Calculated properties

Compound & Symmetry & System & Theory & Remark & Heat of formation [eV/atom] \\
\hline
hexagonal Co$_{6}$NbV & P$\bar{6}$m2 & - & DFT-r2SCAN & - & 0.02 \\
Mo4GaPbC2 & P-6m2 & - & DFT-r2SCAN & - & 0.01 \\
trigonal Rh$_{2}$S$_{6}$Sr & P$\bar{3}$1m & - & DFT-HSE06 & - & -0.59 \\
tetragonal Au$_{5}$BaZn & I$\bar{4}$m2 & - & MACE-MPA-0 (machine-learned potential) & - & -0.38 \\
MnNiSn4 & P4/mmm & - & DFT (LDA) & not the ground state; doubtful: it includes the strain energy of another functional's geometry & 0.09 \\
rhombohedral AsCa$_{2}$Ni$_{3}$ & R$\bar{3}$m & - & vdW-DF2 & - & -0.45 \\
cubic AlNi$_{4}$W & F$\bar{4}$3m & - & DFT-HSE06 & doubtful & 0.02 \\
tetragonal NNi$_{6}$Zn$_{2}$ & P4/mmm & - & DFT-r2SCAN & - & -0.15 \\
Y2GeCl2 & R-3m & - & PET-MAD-S 1.6 (machine-learned potential) & doubtful: it includes the strain energy of another functional's geometry & -1.94 \\
tetragonal AuIn$_{3}$Rh$_{4}$ & P4/mmm & - & DFT-r2SCAN & - & -0.36 \\
cubic Ag$_{3}$HSe & Pm$\bar{3}$m & - & DFT (LDA) & - & 0.05 \\
hexagonal GeNi$_{3}$Si$_{2}$Ti$_{3}$ & P$\bar{6}$ & - & DFT (LDA) & - & -0.84 \\
tetragonal In$_{2}$N$_{4}$ScY & I$\bar{4}$m2 & - & DFT-r2SCAN & - & -0.99 \\
tetragonal AgH$_{4}$NO$_{4}$W & I$\bar{4}$ & - & r2SCAN+D3(BJ) & - & -1.06 \\
monoclinic ordered Ge$_{0.5}$Sn$_{0.5}$S$_{0.25}$Te$_{0.625}$Se$_{0.125}$ & P2/m & - & DFT-r2SCAN & - & -0.14 \\
monoclinic HfPt$_{3}$Si$_{4}$ & Pm & - & SOGGA & doubtful: it includes the strain energy of another functional's geometry & -0.68 \\
Pt4PdNi5 & P4/mmm & - & DFT (LDA) & - & -0.05 \\
monoclinic PbSn$_{2}$Te$_{4}$Zn & P2/m & - & N12 & doubtful: it includes the strain energy of another functional's geometry & -0.19 \\
monoclinic ordered MgSnP$_{1.5}$Sb$_{0.5}$ & C2 & - & DFT-r2SCAN & - & -0.34 \\
hexagonal Cu$_{6}$GaPt & P$\bar{6}$m2 & - & r2SCAN-L & doubtful: it includes the strain energy of another functional's geometry & -0.11 \\
trigonal S$_{4}$Se$_{2}$SnTa$_{2}$ & P3m1 & - & r2SCAN+D3(BJ) & - & -0.79 \\
rhombohedral Cl$_{6}$MgNa$_{2}$Sn & R3 & - & DFT-HSE06 & doubtful: it includes the strain energy of another functional's geometry & -1.64 \\
tetragonal As$_{4}$BiIn$_{8}$P$_{2}$Sb & I$\bar{4}$2m & - & PET-OMat-S (machine-learned potential) & - & -0.16 \\
rhombohedral Cr$_{3}$Mo$_{3}$Sn$_{2}$ & R$\bar{3}$ & - & DFT-PBEsol & - & 0.15 \\
hexagonal LuPo (lutetium polonide) & P6$_{3}$/mmc & - & TM & - & -0.74 \\
Hf3PdO & Cmcm & - & r2SCAN+rVV10 & doubtful: it includes the strain energy of another functional's geometry & -1.45 \\
Ti3Pt3Ge2Si & Imm2 & - & optB88-vdW & doubtful: it includes the strain energy of another functional's geometry & -0.88 \\
monoclinic GeI$_{2}$SeSr$_{4}$ & P2/m & - & PET-OMAD-S (machine-learned potential) & - & -1.44 \\
tetragonal HfMn$_{3}$Ta$_{2}$ & I4/mmm & I4/mmm order with 67% unlike pairs & DFT-PBEsol & - & -0.24 \\
rhombohedral C$_{5}$Mo$_{2}$WZr$_{2}$ & R3m & - & GAM & doubtful: it includes the strain energy of another functional's geometry & 0.33 \\
In4N2PSb & Amm2 & - & PET-MAD-S 1.6 (machine-learned potential) & - & 0.05 \\
trigonal C$_{4}$SiTa$_{2}$Ti & P3m1 & P3m1 order with 10% unlike pairs & DFT-HSE06 & doubtful: it includes the strain energy of another functional's geometry & -0.09 \\